{"compound": "Nb₅AlC₂", "space_group": "#187", "method": "OFR2", "density of states within about 0.2 eV of the Fermi level [states/eV per atom]": 0.605}
{"compound": "cubic CaZrF₆", "space_group": "#225", "system": "biaxial ε_∥ = +2.4%, (001) plane", "method": "rMS-RPBEl", "volume [Å³/atom]": 21.4}
{"compound": "SrAu₂Si₂", "space_group": "#139", "method": "PBEsol", "resistivity from phonons at 300 K (in the basal plane) [μΩ cm]": 17.68, "resistivity from phonons at 300 K (along c) [μΩ cm]": 11.29, "electron-phonon coupling constant λ": 0.410, "electrons' mean free path at 300 K [nm]": 9.937}
{"compound": "In₂Al₂P₃Bi", "space_group": "#38", "method": "PET-OMat-S (machine-learned potential)", "bulk modulus [GPa]": 56}